First-principles data

Calculations on the nitrogen-vacancy pair (N_O–V_O) in m-hafnium oxide (O sites: CN = 4 to Hf, d_avg = 2.20 Å, and CN = 3 to Hf, d_avg = 2.08 Å, M = 0 μB (q = +1), 1 μB (q = 0)) with HISS (remark: such values missed their lab check) yield an emission bandwidth at 0 K for electron capture by a center of charge +1 of 0.50 eV.

Calculations on N on O's site in monoclinic ZrO2 (P21/c) (on the O site with 3 Zr neighbours at a mean 2.09 Å, net spin 1 μB at charge +2 and 0 μB at charge +1, in a metastable form at charge +1) with HISS (remark: it has rearranged away from the named sites; one charge is never the lowest (negative U); the host also self-traps holes; such values missed their lab check) yield a full width at half maximum of the emission band at 0 K for hole capture at charge +1 of 0.62 eV.

Calculations on the fluorine-vacancy pair (F_C–V_C) in 4H-silicon carbide (h and k C sites, moment 1 μB for q = +2 and 0 μB for q = +1, metastable structure for q = +2) with DD-r2SCAN (remark: it has rearranged away from the named sites; such values missed their lab check) yield an emission bandwidth at 0 K for electron capture by a center of charge +2 of 0.36 eV.

With r2SCAN, we obtain for interstitial N in C (Fd-3m) (net spin 0 μB at charge +1 and 1 μB at charge 0) (remark: such values missed their lab check) an emission bandwidth at 0 K for electron capture by a center of charge +1 of 0.29 eV.

With HSE06, we obtain for the hafnium-fluorine pair (Hf_Si–F_i) in quartz (silica) (P3221) (spin-polarized, total moment 1 μB at charge state 0 and 0 μB at charge state -1, not the lowest-energy structure but a metastable one at charge state -1) (remark: such values missed their lab check) an emission bandwidth at 0 K for electron capture by a center of charge 0 of 0.75 eV.

With HISS, we obtain for Au on Ge's site in rutile GeO2 (P42/mnm) (net spin 1 μB at charge 0 and 2 μB at charge -1) (remark: such values missed their lab check) a full width at half maximum of the emission band at 0 K for hole capture at charge -1 of 0.69 eV.

With HISS, we obtain for F on O's site next to a vacancy of Ga in beta-Ga2O3 (C2/m) (on the Ga site with 4 O neighbours at a mean 1.84 Å and the O site with 3 Ga neighbours at a mean 1.91 Å, net spin 1 μB at charge -1 and 0 μB at charge -2, in a metastable form at charge -2) (remark: such values missed their lab check) an emission bandwidth at 0 K for electron capture by a center of charge -1 of 0.60 eV.

Calculations on the gallium-vacancy pair (Ga_Al–V_O) in corundum (alumina) (overall spin moment 1 μB when the defect charge is -1, 0 μB when it is -2) with DD-r2SCAN (remark: such values missed their lab check) yield a full width at half maximum of the emission band at 0 K for hole capture at charge -2 of 0.64 eV.

With r2SCAN, we obtain for a cobalt-for-lanthanum substitution (Co_La) in hexagonal lanthanum oxide (P-3m1) (overall spin moment 2 μB when the defect charge is -2, 1 μB when it is -3) (remark: it has rearranged away from the named sites; the host also self-traps holes; such values missed their lab check) a full width at half maximum of the emission band at 0 K for hole capture at charge -3 of 0.46 eV.

Calculations on interstitial nitrogen (N_i) in ordered Hf0.5Zr0.5O2 (Pc) (overall spin moment 1 μB when the defect charge is -2, 0 μB when it is -3) with HISS (remark: one charge is never the lowest (negative U); the same atoms are lower as another defect; the host also self-traps holes; such values missed their lab check) yield a full width at half maximum of the emission band at 0 K for hole capture at charge -3 of 0.56 eV.

With DD-r2SCAN, we obtain for a germanium-for-hafnium substitution (Ge_Hf) in hafnon (hafnium silicate) (overall spin moment 1 μB when the defect charge is -1, 0 μB when it is -2) (remark: one charge is never the lowest (negative U); such values missed their lab check) an emission bandwidth at 0 K for electron capture by a center of charge -1 of 0.64 eV and a full width at half maximum of the emission band at 0 K for hole capture at charge -2 of 0.52 eV.

With HISS, we obtain for the arsenic-vacancy pair (As_N–V_N) in wurtzite gallium nitride (overall spin moment 1 μB when the defect charge is +2, 0 μB when it is +1) (remark: one charge is never the lowest (negative U); such values missed their lab check) an emission bandwidth at 0 K for electron capture by a center of charge +2 of 0.42 eV.

Calculations on a carbon-for-oxygen substitution (C_O) in magnesium oxide (Fm-3m) (overall spin moment 1 μB when the defect charge is -1, 0 μB when it is -2) with HISS (remark: such values missed their lab check) yield an emission bandwidth at 0 K for electron capture by a center of charge -1 of 0.70 eV and a full width at half maximum of the emission band at 0 K for hole capture at charge -2 of 0.70 eV.